Calculated properties

Within r²SCAN ΔSCF, a metal with a share of the trapped electrons at an O vacancy (charge 0) in amorphous oxide of In and Zn in the atomic ratio 1:5 (remark: not checked against measurements; a learned potential made the glass; some sites may ionize in a larger cell; some sites include a lasting rearrangement of the glass) is found to have an average Zn 2p chemical shift at 29 zinc sites from the mean zinc binding energy in the defect-free film of 0.08 eV, a Zn 2p XPS binding-energy shift from the element's average in the defect-free film (lowest of 29 sites occupied by Zn) of -0.46 eV, a Zn 2p BE shift vs. the defect-free film's Zn mean (highest of 29 sites occupied by Zn) of 0.73 eV, a 1-standard-deviation spread of the Zn 2p XPS chemical shift over the 29 sites at which that atom is zinc of 0.30 eV, an average Zn 2p binding energy shift of the 4 Zn atoms coordinated by 2 O, with respect to the Zn average in the defect-free film of 0.55 eV and an average Zn 2p binding energy shift of the 25 Zn atoms coordinated by 3 O, with respect to the Zn average in the defect-free film of 0.00 eV.
A Zn atom (neighbours O at 1.92, 1.99, 2.04 and 2.16 Å; nearest metal In at 2.80 Å) in amorphous InGaZnO4 quenched at 3 K/ps (defect-free, melt-quenched sample 6) was studied in HSE06 ΔSCF on r²SCAN geometries (remark: not checked against measurements; a learned potential made the glass), where its zinc 2p core-level binding energy minus its mean value in the film without defects equals 0.21 eV.
A Zn atom (neighbours O at 1.89, 1.89, 1.97 and 2.09 Å; nearest metal Zn at 2.74 Å) in a-InGaZnO (In:Ga:Zn = 1:4:1) (defect-free, melt-quenched sample 8) was studied in HSE06 ΔSCF on r²SCAN geometries (remark: not checked against measurements; a learned potential made the glass), where its zinc 2p core-level binding energy minus its mean value in the film without defects equals -0.25 eV.